Computed values

formula	system	theory	remark	result
α-cristobalite SiO2(101) with 4.9 single silanols per nm²	reaction O-AlCl2* + H2O + H2O → O-AlCl(OH)* + HCl + H2O (co-reactant's ligand exchange; following O-H* + AlCl3 → O-AlCl2* + HCl; the grafted Al is bonded to one O and one OH of the surface), 1.63 nm² cell	r2SCAN+rVV10	not checked against measurements	co-adsorption energy of both molecules before reaction (negative if bound) -1.65 eV; reaction energy (from the separated reactants to the separated products) 0.12 eV; reaction energy (from the separated reactants to the adsorbed products, before desorption) -0.74 eV; desorption energy of both gaseous products 0.86 eV
Si(100)-2×1 with the dangling bond of every dimer atom saturated by one H	etch step (*Si)2(*SiH)SiF + HF(g) + H2O(g) → (*Si)(*SiH)SiF2 + *SiH + H2O(g) (HF breaking the Si-Si back bond, with H2O as the proton's relay; biaxially strained by -2%), 1.14 nm² cell	r2SCAN+rVV10	not checked against measurements	co-adsorption energy of both molecules before reaction (negative if bound) -0.90 eV; reaction energy (from the separated reactants to the separated products) -0.79 eV; reaction energy (from the separated reactants to the adsorbed products, before desorption) -1.11 eV; desorption energy of the gaseous product 0.31 eV